Simulation summary

formula  symmetry  case  functional  result
orthorhombic Pd₂Cd₅Ag  Cmmm  -  r²SCAN+SOC  density of states N(E) averaged over approximately E_F ± 0.2 eV 0.305 states/eV per atom
cubic K₂LiAlH₆  Fm3̄m  P = 3 GPa  QSGW  theoretical direct gap E_g,dir 6.533 eV
trigonal SrGaSb  P3m1  -  DFT-PBEsol  E_f -0.64 eV atom⁻¹
tetragonal Zr₂Ag₃  I4/mmm  -  DFT-PBEsol  volume per atom 18.8 A^3/atom
orthorhombic Hf₂NbN  Cmmm  -  DFT-r2SCAN  volumetric mass density 11.73 g/cm^3; average nearest-neighbor distance 2.199 Å; a-axis lattice constant 4.741 Å; b-axis length 8.969 Å; unit-cell parameter c 3.088 Å; average distance from the Nb site to its 2 nearest neighbors 2.371 Å
tetragonal LaIrGa₃  I4mm  -  DFT-HSE06  lowest q = 0 optical phonon frequency ν_opt (minus sign if imaginary) 63.72 1/cm
AgBrCl  P21/m  -  HSE06+D3(BJ)  density of states N(E) averaged over approximately E_F ± 0.2 eV 0.548 states/eV per atom; isotropic shear modulus μ (Hill approximation) 8.39 GPa; E_Hill 22.58 GPa; ν_VRH 0.345
monoclinic AcLuO₂Se  C2/m  -  DFT-r2SCAN  ε_∞ (isotropic average) 5.107; mean long-wavelength refractive index 2.260
tetragonal LuTiGe  P4/nmm  -  DFT-r2SCAN  density of states N(E) averaged over approximately E_F ± 0.2 eV 0.733 states/eV per atom; Drude plasma energy ħω_p averaged over directions 2.647 eV; in-plane Drude plasma frequency 2.972 eV; intraband plasma frequency ω_p (E ∥ c) 1.830 eV; mean ρ_0 × λ over crystal directions 22.03 10⁻¹⁶ Ω m²; basal-plane ρλ 17.56 10⁻¹⁶ Ω m²
orthorhombic CdBe₃S₃Se  Pmm2  under uniaxial strain of +3% in the [100] direction, other dimensions fixed  DD-RSH-CAM  theoretical direct gap E_g,dir 4.071 eV
orthorhombic Cd₂HgSe₃  Imm2  -  DD-r²SCANH  theoretical direct gap E_g,dir 1.030 eV
PtPdSe4  C2/m  -1.5% biaxial strain in the (100) plane  r²SCAN+D3(BJ)-ATM  density of states N(E) averaged over approximately E_F ± 0.2 eV 0.282 states/eV per atom; E(ε) − E(0) 4.563 meV/atom; average in-plane normal stress (+ tensile, − compressive) -2.417 GPa